Calculated properties

MoCl5 adsorbed on Mo(110) precovered with 7.1 CH3 per nm², 1.12 nm² cell / RPBE//rev-vdW-DF2 (remark: the same calculation in rev-vdW-DF2 missed its lab check on clean surfaces; the layer rearranges into a higher form than its reference, and a lower one may exist) / adsorption energy (negative if bound) 1.24 eV
dissociation of adsorbed CCH₂CH₂CH(O)CHC into adsorbed CCHCH₂CH(O)CHC and H on W(110) / RPBE//rev-vdW-DF2 (remark: not checked against measurements) / reaction energy (each species adsorbed separately) -0.24 eV
Pca2_1 Hf₀.₅Zr₀.₅O₂ (100) slab in vacuum (4 cation layers), polarization along the c axis, alternating Hf/Zr layers, coverage of 2 H₂O per 26 Å² on each surface / r²SCAN+rVV10 (remark: the same calculation in HSE06 missed its lab check; sensitive to the arrangement of H; the k-mesh can miss a band edge) / ionisation energy (from the bulk band edge, polarization's positive face) 6.07 eV / ionisation energy (from the bulk band edge, polarization's negative face) 6.38 eV
one Bi atom on a free-standing InSe monolayer missing one Se atom from its upper face, where the adatom comes to rest after approaching the upper face / r²SCAN+rVV10 / Bader charge of Bi -0.11 e / Hirshfeld moment of Bi 0.50 μB / net spin moment 1 μB / shortest Bi-In distance 2.88 Å
chlorine substituting for oxygen in amorphous indium zinc oxide with In:Zn = 2:1, at an O site originally bonded to Zn at 1.87 Å, In at 2.04 Å, Zn at 2.05 Å / HISS (remark: a learned potential made the glass; not checked against measurements; one site in one model) / reaction energy of filling the O vacancy (negative if favourable) (from ½Cl2, charge 0 when empty and +1 when filled, Fermi level at the conduction band minimum) -1.66 eV / reaction energy of filling the O vacancy (negative if favourable) (from ½Cl2, charge +2 when empty and +1 when filled, Fermi level at the conduction band minimum) -3.33 eV
alpha-quartz SiO₂ (P3₂21, trigonal), aluminum–arsenic defect pair (Al_Si–As_Si), charge -1, spin 1/2, about C1 symmetry, nucleus: Si with 4 O at 1.61 to 1.62 Å, 3.12 Å from the atom with the most spin / r²SCAN on HSE06 geometries (remark: this charge is never the stable one; the isotropic part lacks core polarization) / isotropic ²⁹Si hyperfine coupling a 3.86 MHz / axial ²⁹Si hyperfine coupling b (A∥ = a + 2b) -1.61 MHz
H₂O + SiHF₂(OH) → SiF₂(OH)₂ + H₂ (in water), undissociated solutes at 1 mol L⁻¹ in pure water, no explicit solvent molecules / r²SCAN-D4/SMD//B3LYP-D4 (remark: checked against only a few measurements) / Gibbs energy of reaction at 25 °C -93.8 kJ/mol
β-Ga₂O₃ (010), clean surface, reaction Ga* + CH3COOH(g) → Ga(CH3COO)* + H* (on O) at a top Ga atom (originally bonded to 3 O), simulation cell with a 1.37 nm² cross-section parallel to the surface / HSE06-D3(BJ)//r²SCAN+rVV10 (remark: not checked against measurements; the surface is metastable, as it has a lower form) / reaction energy of the ligand's uptake -3.51 eV